Relaxed structures from a DFT study of a regular Si-N bond near the interface of nitrided SiO2 on the polar faces of 4H-SiC

They can include metastable forms and reference structures, such as a clean host or a free molecule. Learned potentials proposed many of the starting structures, and made any amorphous part.

A reaction's end (C83H5N13O63Si122), relaxed in r2SCAN:
286
Lattice="11.0972 0 0 -0.4268 11.089 0 -0.4669 -0.38 26.8402" pbc="T T T"
C 7.985 0.652 0.555
C 2.023 2.078 0.717
C 3.286 7.301 0.698
C 0.217 7.976 0.681
C 10.104 2.988 0.776
C 6.339 6.531 0.777
N 4.998 1.382 0.924
C 1.22 5.078 0.881
N 8.374 8.789 0.904
N 5.403 9.57 0.882
N 2.449 10.264 0.945
N 10.542 10.988 0.894
N 7.084 3.609 0.957
N 4.19 4.296 0.98
N 9.248 5.849 1.017
Si 9.726 1.157 1.29
Si 6.676 1.887 1.338
Si 5.021 7.864 1.297
Si 1.995 8.568 1.337
Si 10.048 9.306 1.3
Si 7.101 10 1.286
Si 1.575 0.344 1.356
Si 3.749 2.597 1.366
Si 0.747 3.353 1.414
Si 5.83 4.785 1.449
Si 2.941 5.529 1.436
Si 8.048 7.094 1.434
Si 4.134 10.765 1.367
Si 8.788 4.15 1.452
Si -0.151 6.271 1.464
C 1.574 0.389 3.25
C 9.68 1.147 3.205
C 6.71 1.862 3.236
C 4.99 7.78 3.211
C 1.992 8.508 3.234
C 10.124 9.251 3.214
C 7.125 10.03 3.205
C 3.71 2.6 3.262
C 0.737 3.344 3.289
C 8.823 4.101 3.31
C 5.855 4.835 3.309
C 2.882 5.574 3.303
C -0.122 6.303 3.318
C 7.976 7.066 3.299
C 4.139 10.742 3.255
Si 8.836 10.499 3.848
Si 6.273 0.147 3.884
Si 3.282 0.878 3.894
Si 0.295 1.616 3.882
Si 8.405 2.36 3.89
Si 5.424 3.094 3.9
Si 2.447 3.837 3.913
Si 10.546 4.573 3.924
Si 7.552 5.338 3.935
Si 4.579 6.07 3.915
Si 1.589 6.797 3.913
Si 9.69 7.551 3.914
Si 6.694 8.304 3.878
Si 3.707 9.015 3.872
Si 0.72 9.751 3.876
C 6.272 0.146 5.785
C 3.286 0.88 5.789
C 0.295 1.615 5.777
C 8.408 2.358 5.784
C 5.429 3.099 5.79
C 2.443 3.841 5.798
C 10.545 4.578 5.804
C 7.553 5.332 5.812
C 4.577 6.069 5.801
C 1.584 6.799 5.803
C 9.685 7.546 5.799
C 6.69 8.289 5.782
C 3.708 9.011 5.779
C 0.724 9.744 5.775
C 8.833 10.489 5.756
Si 1.577 0.378 6.399
Si 9.687 1.118 6.395
Si 6.704 1.867 6.419
Si 3.723 2.607 6.412
Si 0.731 3.342 6.409
Si 8.83 4.091 6.41
Si 5.848 4.829 6.427
Si 2.871 5.569 6.419
Si -0.131 6.312 6.415
Si 7.975 7.057 6.426
Si 4.99 7.79 6.425
Si 2.004 8.521 6.425
Si 10.114 9.267 6.414
Si 7.125 10.007 6.41
Si 4.137 10.737 6.415
C 1.579 0.372 8.281
C 9.685 1.111 8.276
C 6.702 1.869 8.309
C 3.728 2.61 8.292
C 0.732 3.343 8.291
C 8.824 4.095 8.284
C 5.843 4.827 8.316
C 2.873 5.568 8.299
C -0.137 6.315 8.292
C 7.977 7.051 8.318
C 4.987 7.783 8.316
C 2.001 8.518 8.324
C 10.114 9.267 8.309
C 7.123 10.001 8.305
C 4.135 10.734 8.313
Si -0.121 -0.098 8.937
Si 7.982 0.635 8.938
Si 4.993 1.373 8.942
Si 2.03 2.086 8.89
Si 10.089 2.844 8.871
Si 7.127 3.599 8.941
Si 1.159 5.101 8.896
Si 9.264 5.811 8.938
Si 8.407 8.779 8.944
Si 4.139 4.333 8.953
Si 6.267 6.552 8.95
Si 3.283 7.285 8.962
Si 0.287 8.028 8.955
Si 5.415 9.501 8.95
Si 2.425 10.242 8.956
C 10.082 2.841 10.722
C -0.115 -0.092 10.844
C 7.983 0.638 10.836
C 4.987 1.372 10.838
C 2.039 2.074 10.753
C 7.134 3.602 10.836
C 1.161 5.111 10.758
C 9.267 5.806 10.841
C 6.269 6.549 10.847
C 8.408 8.784 10.838
C 4.142 4.333 10.863
C 3.274 7.276 10.87
C 0.274 8.023 10.865
C 5.408 9.489 10.852
C 2.418 10.235 10.868
Si 0.728 3.34 11.16
Si 9.704 1.149 11.445
Si 6.695 1.878 11.448
Si 8.861 4.068 11.446
Si 7.984 7.052 11.445
Si 1.584 0.4 11.507
Si 3.699 2.604 11.469
Si 5.86 4.826 11.488
Si 2.841 5.545 11.499
Si -0.125 6.282 11.496
Si 4.98 7.756 11.502
Si 1.979 8.502 11.494
Si 10.111 9.286 11.482
Si 7.114 10.004 11.462
Si 4.134 10.732 11.467
C 0.729 3.332 12.885
C 9.719 1.175 13.345
C 6.678 1.886 13.317
C 7.991 7.06 13.309
C 7.103 10.012 13.349
C 3.682 2.613 13.379
C 8.897 4.052 13.366
C 5.899 4.833 13.404
C 2.821 5.507 13.44
C 4.962 7.727 13.427
C 1.961 8.493 13.379
C 10.103 9.316 13.392
C 4.129 10.717 13.357
C 1.585 0.421 13.498
C -0.131 6.258 13.453
Si 0.353 1.842 13.909
Si 8.399 2.361 13.938
Si 2.208 3.739 13.901
Si -0.378 4.386 13.912
Si 7.658 5.332 13.934
Si 3.678 8.991 13.938
Si 6.246 0.163 13.953
Si 3.326 0.89 14.016
Si 5.416 3.127 13.999
Si 9.67 7.586 13.964
Si 6.693 8.267 13.982
Si 8.796 10.557 13.956
Si 4.548 5.965 14.071
Si 1.566 6.742 14.091
Si 0.707 9.75 14.076
C 0.732 3.301 15.207
O 7.956 5.45 15.548
H 6.708 8.261 15.463
O 3.624 0.967 15.644
O 8.376 2.19 15.579
O 3.479 8.963 15.562
O 8.542 10.74 15.592
N 6.286 0.406 15.696
O 4.555 5.678 15.715
N 9.497 7.774 15.676
N 5.364 3.096 15.76
N 0.717 9.44 15.824
N 1.641 6.817 15.87
Si 7.906 0.751 16.206
Si 5.044 1.459 16.308
H 0.716 3.274 16.296
Si 2.122 8.467 16.3
Si 8.999 6.312 16.436
Si 5.016 4.486 16.744
O 10.378 5.442 16.691
Si -0.635 8.775 16.706
Si 0.622 6.265 17.177
O 6.157 5.129 17.711
O 0.021 7.683 17.73
O 7.873 0.86 17.784
O 8.257 6.74 17.776
O 2.556 8.497 17.831
O 9.73 9.678 17.834
O 4.898 1.512 17.927
O 3.926 3.933 17.855
Si 6.908 6.295 18.534
O 1.187 5.661 18.594
O 5.982 7.614 18.693
O 0.357 0.601 18.772
Si 4.011 2.595 18.783
O 2.53 2.003 19.023
Si 10.036 10.475 19.202
Si 7.627 0.369 19.296
Si 2.476 8.864 19.387
O 6.089 10.267 19.353
O 2.138 10.441 19.499
Si 1.74 0.743 19.608
Si 5.555 8.77 19.746
O 9.065 -0.14 19.779
O 7.472 5.731 19.934
Si 0.712 6.36 20.02
O 3.965 8.722 19.976
O 10.177 6.141 20.132
O 1.428 7.836 20.093
O 7.362 1.71 20.157
O 4.65 2.818 20.243
O -0.376 9.797 20.547
Si 8.836 5.443 20.76
O 8.95 3.815 20.904
O 1.332 0.889 21.185
O 6.192 8.329 21.159
Si 7.912 2.647 21.373
O 1.269 5.647 21.371
Si 5.136 2.621 21.771
Si 0.178 10.66 21.833
O 6.566 3.369 21.947
O 7.573 10.347 22.007
O 5.43 1.076 22.186
O 8.596 6.076 22.22
O 8.602 1.722 22.514
Si 6.599 9.152 22.471
O 10.478 -0.05 22.795
O 3.993 3.153 22.769
O 1.264 9.923 22.788
Si 8.907 0.189 22.966
Si 1.355 5.829 22.97
O 5.316 9.783 23.22
O 2.438 6.943 23.417
O 7.392 8.153 23.425
Si 5.286 0.206 23.544
Si 7.768 6.601 23.476
O 1.844 4.423 23.574
O 6.402 5.753 23.681
O -0.033 6.279 23.664
O 3.728 0.206 23.885
Si 3.194 3.698 24.055
Si 2.013 10.38 24.16
O 8.029 10.733 24.455
O 4.603 7.39 24.731
O 6.149 0.796 24.808
O 4.218 4.726 24.789
Si 5.291 5.928 24.829
O 8.696 6.503 24.792
Si 2.996 7.559 24.797
O 2.514 9.071 24.948
Si 10.239 6.114 25.048
O 1.491 0.181 25.106
O 2.674 2.564 25.083
O -0.036 2.246 25.238
O 8.546 1.915 25.269
O 10.262 4.537 25.414
Si 7.639 0.612 25.488
O 7.927 4.072 25.512
Si 1.413 1.705 25.675
H 7.88 5.017 25.732
Si 9.672 3.005 25.763
H 7.148 3.646 25.907
O 2.541 6.709 26.116
O -0.257 7.23 26.097
O 6.136 5.919 26.213
H 0.796 4.696 26.633

A reaction's end (C83H5N13O63Si122), relaxed in r2SCAN:
286
Lattice="11.0972 0 0 -0.4268 11.089 0 -0.4669 -0.38 26.8402" pbc="T T T"
C 8.001 0.677 0.557
C 2.037 2.053 0.712
C 6.338 6.511 0.749
C 3.274 7.285 0.703
C 0.195 7.94 0.687
C 10.137 2.929 0.808
N 5.013 1.371 0.923
N 7.102 3.604 0.95
C 1.216 5.051 0.862
N 8.378 8.778 0.892
N 5.41 9.564 0.871
N 2.454 10.242 0.944
N 10.55 10.963 0.904
N 4.2 4.28 0.971
N 9.251 5.814 1.008
Si 9.739 1.123 1.322
Si 6.687 1.889 1.349
Si 5.024 7.847 1.262
Si 1.992 8.544 1.337
Si 10.047 9.281 1.305
Si 7.106 9.993 1.266
Si 1.584 0.318 1.362
Si 3.765 2.583 1.362
Si 0.774 3.325 1.428
Si 8.79 4.13 1.44
Si 5.842 4.779 1.443
Si 2.946 5.512 1.425
Si 8.047 7.069 1.401
Si 4.143 10.75 1.362
Si -0.156 6.243 1.467
C 9.689 1.127 3.222
C 6.717 1.852 3.24
C 4.994 7.766 3.191
C 1.989 8.495 3.235
C 10.127 9.234 3.217
C 7.132 10.021 3.192
C 1.582 0.373 3.252
C 3.718 2.586 3.259
C 0.751 3.328 3.295
C 8.834 4.081 3.303
C 5.861 4.819 3.305
C 2.885 5.557 3.295
C -0.117 6.281 3.318
C 7.981 7.05 3.278
C 4.145 10.729 3.25
Si 6.28 0.134 3.879
Si 3.291 0.864 3.893
Si 0.306 1.599 3.889
Si 8.412 2.346 3.893
Si 5.43 3.082 3.9
Si 2.459 3.823 3.915
Si 10.553 4.555 3.925
Si 7.561 5.323 3.924
Si 4.586 6.058 3.903
Si 1.594 6.782 3.909
Si 9.692 7.532 3.907
Si 6.699 8.289 3.859
Si 3.712 8.999 3.861
Si 0.724 9.735 3.879
Si 8.84 10.48 3.853
C 6.28 0.134 5.781
C 3.294 0.869 5.788
C 0.305 1.603 5.781
C 8.416 2.346 5.786
C 5.437 3.088 5.789
C 2.453 3.829 5.799
C 10.553 4.564 5.803
C 7.562 5.32 5.804
C 4.585 6.058 5.792
C 1.592 6.786 5.799
C 9.692 7.532 5.794
C 6.698 8.277 5.77
C 3.715 8.999 5.772
C 0.73 9.733 5.777
C 8.84 10.476 5.758
Si 1.586 0.366 6.401
Si 9.694 1.106 6.396
Si 6.711 1.855 6.417
Si 3.732 2.595 6.412
Si 0.741 3.331 6.41
Si 8.838 4.08 6.408
Si 5.856 4.82 6.421
Si 2.881 5.559 6.415
Si -0.124 6.3 6.411
Si 7.982 7.046 6.418
Si 4.998 7.78 6.416
Si 2.012 8.509 6.421
Si 10.121 9.254 6.413
Si 7.132 9.994 6.406
Si 4.145 10.725 6.411
C 1.59 0.364 8.282
C 9.695 1.103 8.276
C 6.711 1.86 8.308
C 3.738 2.601 8.292
C 0.741 3.335 8.291
C 8.833 4.087 8.281
C 5.853 4.819 8.311
C 2.883 5.56 8.295
C -0.128 6.307 8.289
C 7.986 7.043 8.312
C 4.997 7.776 8.31
C 2.011 8.51 8.321
C 10.124 9.258 8.307
C 7.131 9.992 8.302
C 4.145 10.725 8.31
Si -0.111 -0.107 8.937
Si 7.992 0.627 8.936
Si 5.002 1.365 8.941
Si 2.04 2.078 8.891
Si 10.099 2.837 8.87
Si 7.136 3.591 8.937
Si 4.149 4.325 8.949
Si 1.169 5.094 8.893
Si 9.273 5.804 8.934
Si 6.277 6.545 8.945
Si 8.417 8.771 8.942
Si 5.425 9.494 8.947
Si 3.293 7.278 8.957
Si 0.297 8.021 8.953
Si 2.435 10.234 8.956
C 10.092 2.837 10.72
C -0.103 -0.096 10.843
C 7.994 0.634 10.835
C 4.998 1.367 10.837
C 2.05 2.07 10.753
C 7.144 3.598 10.833
C 1.171 5.107 10.755
C 9.277 5.802 10.838
C 6.281 6.546 10.842
C 8.42 8.781 10.837
C 5.42 9.486 10.85
C 4.152 4.329 10.86
C 3.285 7.271 10.866
C 0.285 8.019 10.864
C 2.43 10.23 10.869
Si 0.738 3.336 11.159
Si 9.715 1.145 11.442
Si 6.706 1.874 11.447
Si 8.871 4.066 11.443
Si 7.996 7.049 11.442
Si 1.596 0.396 11.507
Si 3.71 2.601 11.468
Si 5.871 4.823 11.483
Si 2.85 5.542 11.495
Si -0.115 6.278 11.494
Si 4.992 7.753 11.497
Si 1.991 8.497 11.493
Si 10.124 9.283 11.481
Si 7.125 10.001 11.461
Si 4.146 10.728 11.468
C 0.741 3.331 12.884
C 9.732 1.174 13.342
C 6.691 1.887 13.317
C 8.005 7.061 13.307
C 3.695 2.614 13.379
C 8.908 4.054 13.363
C 5.911 4.835 13.399
C 2.831 5.506 13.434
C 4.975 7.726 13.42
C 1.975 8.489 13.378
C 10.119 9.317 13.393
C 7.117 10.012 13.35
C 4.144 10.716 13.361
C 1.599 0.42 13.501
C -0.121 6.256 13.451
Si 0.365 1.842 13.909
Si 8.413 2.363 13.933
Si 2.22 3.739 13.899
Si -0.367 4.386 13.91
Si 7.67 5.335 13.932
Si 3.691 8.987 13.936
Si 6.262 0.163 13.957
Si 3.341 0.891 14.018
Si 5.429 3.131 13.997
Si 9.684 7.588 13.963
Si 6.705 8.266 13.979
Si 8.81 10.558 13.956
Si 4.557 5.967 14.06
Si 1.574 6.737 14.091
Si 0.726 9.748 14.078
C 0.741 3.304 15.206
O 7.962 5.46 15.547
H 6.718 8.257 15.461
O 3.647 0.974 15.645
O 8.396 2.2 15.574
O 3.498 8.95 15.56
O 8.56 10.747 15.593
N 6.309 0.416 15.703
O 4.554 5.687 15.702
N 9.514 7.786 15.676
N 5.382 3.11 15.759
N 0.747 9.438 15.827
N 1.643 6.806 15.872
Si 7.931 0.765 16.207
Si 5.066 1.472 16.306
H 0.726 3.279 16.295
Si 2.145 8.448 16.304
Si 8.998 6.33 16.438
Si 5.021 4.505 16.737
O 10.369 5.455 16.707
Si -0.614 8.788 16.705
Si 0.62 6.269 17.187
O 6.139 5.184 17.706
O 0.039 7.699 17.732
O 7.925 0.892 17.787
O 3.935 3.945 17.848
O 8.239 6.784 17.761
O 2.611 8.435 17.83
O 9.764 9.705 17.829
O 4.923 1.529 17.924
Si 6.883 6.362 18.519
O 1.163 5.673 18.617
O 5.968 7.692 18.675
O 0.314 0.657 18.817
Si 4.022 2.606 18.771
O 2.54 2.009 18.988
Si 10.031 10.487 19.214
Si 7.639 0.405 19.292
O 6.049 10.357 19.335
Si 2.494 8.866 19.368
O 2.112 10.438 19.382
Si 1.748 0.75 19.574
Si 5.561 8.846 19.74
O 9.031 -0.208 19.797
O 7.427 5.816 19.931
Si 0.676 6.405 20.026
O 3.973 8.781 20.006
O 10.13 6.249 20.103
O 1.445 7.856 20.094
O 7.423 1.752 20.163
O 4.663 2.822 20.233
O -0.357 9.814 20.547
Si 8.8 5.552 20.75
O 8.927 3.921 20.879
O 6.289 8.45 21.124
O 1.432 0.87 21.172
Si 7.934 2.728 21.358
O 1.158 5.685 21.393
Si 5.12 2.639 21.77
Si 0.223 10.675 21.82
O 6.561 3.391 21.957
O 7.55 10.515 22.138
O 5.43 1.103 22.196
O 8.555 6.176 22.209
O 8.67 1.877 22.534
Si 6.627 9.239 22.478
O 10.525 0.05 22.742
O 3.97 3.181 22.747
O 1.266 9.905 22.791
Si 8.98 0.347 22.996
Si 1.245 5.771 23.001
O 5.286 9.783 23.189
O 7.447 8.267 23.435
Si 5.28 0.207 23.537
O 1.705 4.303 23.479
Si 7.697 6.681 23.464
O 2.324 6.877 23.473
O 6.292 5.896 23.551
O -0.146 6.132 23.738
O 3.724 0.212 23.887
Si 3.099 3.694 24.005
H 6.716 3.559 24.079
Si 2.041 10.335 24.158
O 8.672 -0.028 24.562
O 3.924 4.876 24.719
O 6.178 0.752 24.793
O 6.086 3.69 24.798
Si 5.273 5.78 24.814
O 8.563 6.477 24.799
O 4.587 7.298 24.821
Si 2.993 7.484 24.812
O 2.573 9.031 24.912
O 2.636 2.54 25.048
O 1.512 0.117 25.126
Si 10.07 6.036 25.092
O -0.048 2.139 25.21
O 8.293 2.295 25.368
Si 7.635 0.776 25.524
O 9.945 4.444 25.455
H 6.562 3.498 25.619
Si 1.435 1.64 25.674
Si 9.748 2.884 25.831
O -0.359 7.137 26.12
O 6.111 5.809 26.212
O 2.427 6.734 26.15
H 0.793 4.684 26.611

A reaction's end (C83H5N13O63Si122), relaxed in r2SCAN:
286
Lattice="11.0972 0 0 -0.4268 11.089 0 -0.4669 -0.38 26.8402" pbc="T T T"
C 7.98 0.682 0.545
C 2.028 2.078 0.713
C 3.291 7.308 0.699
C 0.245 8.008 0.674
C 10.162 2.941 0.781
C 6.348 6.523 0.792
N 4.964 1.355 0.926
N 6.902 3.553 0.93
C 1.203 5.095 0.892
N 8.374 8.82 0.902
N 5.401 9.574 0.882
N 2.445 10.269 0.945
N 10.543 10.995 0.893
N 4.142 4.312 0.985
N 9.323 5.995 1.079
Si 8.853 4.244 1.212
Si 9.737 1.169 1.299
Si 5.023 7.87 1.302
Si 2 8.581 1.33
Si 10.056 9.321 1.296
Si 7.101 10.018 1.277
Si 1.572 0.351 1.356
Si 6.619 1.808 1.367
Si 3.728 2.595 1.369
Si 0.761 3.35 1.417
Si 2.911 5.547 1.444
Si 8.063 7.136 1.45
Si 4.116 10.752 1.372
Si 5.738 4.827 1.493
Si -0.114 6.335 1.494
C 1.571 0.398 3.249
C 9.677 1.155 3.204
C 6.698 1.872 3.234
C 8.802 4.128 3.189
C 4.987 7.789 3.215
C 1.991 8.518 3.233
C 10.121 9.263 3.212
C 7.119 10.046 3.2
C 3.703 2.607 3.263
C 0.738 3.355 3.288
C 5.843 4.839 3.32
C 2.876 5.588 3.311
C -0.107 6.328 3.34
C 7.966 7.092 3.307
C 4.135 10.746 3.259
Si 8.407 2.396 3.844
Si 8.832 10.512 3.847
Si 6.268 0.153 3.889
Si 3.276 0.884 3.896
Si 0.291 1.628 3.879
Si 5.41 3.098 3.905
Si 2.439 3.849 3.917
Si 10.525 4.586 3.883
Si 7.561 5.347 3.9
Si 4.57 6.084 3.925
Si 1.592 6.812 3.93
Si 9.688 7.565 3.917
Si 6.688 8.32 3.884
Si 3.702 9.023 3.876
Si 0.717 9.759 3.875
C 6.269 0.157 5.785
C 3.281 0.89 5.789
C 0.292 1.625 5.772
C 8.404 2.378 5.755
C 5.423 3.108 5.789
C 2.439 3.852 5.799
C 10.532 4.587 5.778
C 7.551 5.34 5.79
C 4.574 6.08 5.804
C 1.585 6.811 5.814
C 9.681 7.559 5.8
C 6.684 8.303 5.785
C 3.704 9.021 5.782
C 0.72 9.754 5.775
C 8.828 10.5 5.754
Si 1.571 0.389 6.397
Si 9.679 1.134 6.382
Si 6.704 1.88 6.409
Si 3.717 2.617 6.413
Si 0.722 3.355 6.398
Si 8.825 4.103 6.396
Si 5.849 4.84 6.42
Si 2.869 5.579 6.424
Si -0.137 6.319 6.406
Si 7.971 7.065 6.417
Si 4.986 7.802 6.428
Si 2 8.532 6.43
Si 10.11 9.279 6.413
Si 7.122 10.018 6.41
Si 4.133 10.747 6.416
C 1.575 0.382 8.278
C 9.68 1.123 8.266
C 6.701 1.879 8.301
C 3.725 2.619 8.29
C 0.726 3.355 8.283
C 8.82 4.104 8.273
C 5.842 4.836 8.309
C 2.871 5.577 8.301
C -0.142 6.322 8.286
C 7.972 7.058 8.312
C 4.984 7.793 8.317
C 1.998 8.529 8.326
C 10.111 9.277 8.306
C 7.119 10.011 8.303
C 4.132 10.743 8.312
Si -0.127 -0.087 8.932
Si 7.979 0.646 8.933
Si 4.991 1.383 8.938
Si 2.024 2.096 8.886
Si 10.085 2.855 8.864
Si 7.125 3.608 8.935
Si 1.155 5.11 8.892
Si 9.26 5.819 8.932
Si 6.264 6.561 8.947
Si 8.404 8.787 8.94
Si 5.412 9.511 8.949
Si 4.138 4.342 8.95
Si 3.279 7.295 8.962
Si 0.283 8.037 8.952
Si 2.42 10.253 8.956
C 2.035 2.083 10.748
C 10.078 2.849 10.716
C -0.119 -0.083 10.839
C 7.98 0.647 10.831
C 4.985 1.38 10.834
C 7.131 3.611 10.831
C 1.157 5.12 10.755
C 9.263 5.813 10.837
C 6.266 6.557 10.844
C 8.405 8.791 10.834
C 5.405 9.498 10.85
C 4.14 4.341 10.86
C 3.271 7.284 10.869
C 0.27 8.031 10.861
C 2.414 10.244 10.867
Si 0.723 3.348 11.157
Si 9.7 1.158 11.44
Si 6.692 1.886 11.444
Si 8.858 4.076 11.443
Si 7.982 7.06 11.442
Si 1.58 0.409 11.503
Si 3.696 2.613 11.465
Si 5.857 4.834 11.485
Si 2.837 5.553 11.496
Si -0.129 6.289 11.493
Si 4.977 7.764 11.501
Si 1.975 8.51 11.492
Si 10.109 9.293 11.478
Si 7.111 10.012 11.457
Si 4.131 10.74 11.464
C 0.726 3.34 12.882
C 9.716 1.181 13.341
C 6.676 1.893 13.313
C 7.989 7.068 13.307
C 7.101 10.019 13.344
C 3.679 2.62 13.375
C 8.894 4.058 13.365
C 5.896 4.84 13.402
C 2.819 5.514 13.438
C 4.96 7.733 13.425
C 1.959 8.5 13.377
C 10.102 9.322 13.388
C 4.126 10.724 13.353
C 1.581 0.428 13.496
C -0.135 6.264 13.45
Si 6.244 0.169 13.947
Si 0.35 1.849 13.906
Si 8.396 2.366 13.937
Si 2.205 3.746 13.898
Si -0.381 4.393 13.91
Si 7.655 5.34 13.931
Si 3.675 8.997 13.936
Si 8.795 10.563 13.949
Si 3.323 0.897 14.013
Si 5.413 3.133 13.995
Si 9.667 7.593 13.963
Si 6.691 8.275 13.979
Si 4.546 5.971 14.07
Si 1.563 6.748 14.089
Si 0.705 9.756 14.075
C 0.729 3.307 15.203
O 7.951 5.459 15.546
H 6.706 8.27 15.46
O 3.623 0.973 15.64
O 8.374 2.188 15.579
O 3.477 8.968 15.56
O 8.544 10.739 15.586
N 6.284 0.408 15.69
O 4.555 5.681 15.714
N 9.494 7.783 15.677
N 5.364 3.099 15.756
N 0.718 9.444 15.824
N 1.638 6.82 15.867
Si 7.905 0.747 16.2
Si 5.044 1.462 16.302
H 0.714 3.28 16.292
Si 2.122 8.468 16.3
Si 8.995 6.319 16.436
Si 5.016 4.487 16.742
O 10.373 5.448 16.687
Si -0.635 8.783 16.708
Si 0.618 6.268 17.174
O 6.157 5.127 17.711
O 0.02 7.686 17.729
O 7.875 0.833 17.778
O 8.253 6.742 17.779
O 2.564 8.486 17.83
O 9.739 9.686 17.841
O 4.902 1.512 17.922
O 3.925 3.932 17.852
Si 6.91 6.287 18.541
O 1.182 5.66 18.59
O 5.98 7.602 18.713
O 0.354 0.611 18.795
Si 4.014 2.594 18.78
O 2.535 1.998 19.024
Si 10.038 10.477 19.216
Si 7.625 0.354 19.291
Si 2.478 8.857 19.384
O 6.092 10.25 19.371
O 2.137 10.434 19.483
Si 1.748 0.739 19.613
O 9.062 -0.146 19.79
Si 5.555 8.755 19.769
O 7.478 5.718 19.937
Si 0.711 6.356 20.019
O 3.962 8.716 19.987
O 7.351 1.702 20.135
O 10.176 6.132 20.138
O 1.424 7.834 20.089
O 4.656 2.818 20.238
O -0.371 9.799 20.558
Si 8.84 5.423 20.763
O 8.955 3.794 20.892
O 1.363 0.876 21.198
O 6.185 8.308 21.184
Si 7.916 2.624 21.355
O 1.275 5.646 21.368
Si 5.143 2.606 21.763
Si 0.2 10.651 21.845
O 6.577 3.347 21.943
O 7.639 10.263 22.039
O 5.439 1.056 22.165
O 8.596 6.039 22.231
O 8.606 1.676 22.472
Si 6.621 9.107 22.504
O 10.512 -0.05 22.817
O 4 3.132 22.765
O 1.283 9.9 22.794
Si 8.936 0.165 22.971
Si 1.364 5.827 22.967
O 5.354 9.78 23.244
O 2.461 6.928 23.413
Si 5.301 0.202 23.535
Si 7.77 6.529 23.504
O 7.365 8.075 23.468
O 1.849 4.414 23.562
O 6.43 5.643 23.721
O -0.018 6.299 23.662
O 3.741 0.197 23.869
Si 3.187 3.671 24.046
Si 2.04 10.359 24.163
O 8.474 -0.333 24.474
O 4.637 7.334 24.72
O 6.149 0.82 24.795
O 4.212 4.679 24.805
Si 5.304 5.862 24.847
O 8.697 6.4 24.819
Si 3.032 7.536 24.79
O 2.574 9.056 24.942
Si 10.266 6.085 25.049
O 1.52 0.145 25.124
O 2.662 2.537 25.067
O 8.511 1.998 25.177
O -0.05 2.182 25.229
O 10.32 4.49 25.335
Si 7.647 0.671 25.461
Si 1.405 1.677 25.668
Si 9.68 2.994 25.783
H 8.09 4.928 25.955
O 2.562 6.704 26.116
O -0.247 7.217 26.097
O 6.128 5.857 26.241
O 8.129 4.008 26.254
H 0.781 4.719 26.643
H 6.46 3.25 26.747
